A sheet of GaTe was studied in HSEsol, where its ionization energy equals 5.80 eV. A 2D form of W3S4Se2 was studied in LDA (remark: doubtful), where its ionization energy equals 5.45 eV. Within PBE, a 2D form of TiSSe (same cell size and shape as SnSSe) is found to have an ionization energy of 6.09 eV. Within r2SCAN, a 2D form of molybdenum ditelluride is found to have an ionization energy of 5.07 eV. Within rVV10, a 2D form of HfSeTe is found to have an ionization energy of 4.80 eV. A 2D form of Sb4S3SeTe2 (uniaxial Δa/a0 = +1%, with a the shortest lattice vector) was studied in PBEsol (remark: doubtful), where its ionization energy equals 5.23 eV. A 2D form of ordered W0.5Mo0.5S2 was studied in HSE06@PBE, where its ionization energy equals 5.98 eV. A sheet of ZrSnN2Cl2 (-1% biaxial strain in its plane) was studied in HSE06@PBE, where its ionization energy equals 7.76 eV. A 2D form of zinc telluride was studied in PBE, where its ionization energy equals 5.19 eV. Within HSEsol, a sheet of GaSe (on the lattice of GaS) is found to have an ionization energy of 6.32 eV. Within HSEsol, a 2D form of copper tungsten sulfide is found to have an ionization energy of 6.51 eV. A 2D form of In6TeS5 (ε = +1.5% along the shortest lattice translation, zero transverse strain) was studied in PBEsol (remark: doubtful), where its ionization energy equals 6.26 eV. A 2D form of ordered GeS0.5Se1.5 was studied in rSCAN (remark: doubtful), where its ionization energy equals 6.13 eV. A 2D form of PbTaVS6 was studied in PBEsol, where its ionization energy equals 6.05 eV. Within HSE06, a sheet of WS2 is found to have an ionization energy of 6.24 eV. Within PBE, a sheet of Zr2SSe3 is found to have an ionization energy of 6.38 eV.